Simulation summary

bare Mo(110) surface, C atom (bonded to 2 C and N, and to Mo of the surface) of intact adsorbed aniline, at a coverage of 0.89/nm² by r²SCAN on r²SCAN+rVV10 geometries → Bader charge of C (ground state) 0.16 e, Bader charge of C (with the core hole, counting its charge) -0.87 e, adsorbate's gain of Bader electrons with the core hole (which overstates the charge transfer) 0.88
CH3-terminated amorphous SiO2 (4.1 Si-CH3 nm⁻²), C atom (in a molecule with no bond to the surface; bonded to O and Co; one of 6 alike) of intact adsorbed dicobalt hexacarbonyl tert-butylacetylene, at a coverage of 0.69/nm² by r²SCAN on r²SCAN+rVV10 geometries (remark: one small patch, and a learned potential made the glass) → Bader charge of C (ground state) 0.99 e, range of the initial-state C 1s shifts over the like atoms (highest less lowest) 0.25 eV
hydroxylated monoclinic HfO2(-111) surface (2.3 terminal OH/nm², 2.3 bridging OH/nm²), C atom (bonded to 3 H and C; 1.6 Å above the adsorbate-free surface's top heavy atom) of intact adsorbed ZnEt2, at a coverage of 0.76/nm² by r²SCAN on r²SCAN+rVV10 geometries → Bader charge of C (ground state) 0.06 e, Bader charge of C (with the core hole, counting its charge) -1.08 e, adsorbate's gain of Bader electrons with the core hole (which overstates the charge transfer) 0.15
bare Ir(111) surface, C atom (in C2H6N; bonded to 3 H and N; one of 2 alike) of the adsorbed product of the step Hf(NMe2)4 → Hf(NMe2)3* + NMe2*, at a coverage of 0.98/nm² by r²SCAN on r²SCAN+rVV10 geometries (remark: the product may have lower forms) → Bader charge of C (ground state) 0.34 e, Bader charge of C (with the core hole, counting its charge) -0.77 e, adsorbate's gain of Bader electrons with the core hole (which overstates the charge transfer) 0.63, range of the initial-state C 1s shifts over the like atoms (highest less lowest) 0.10 eV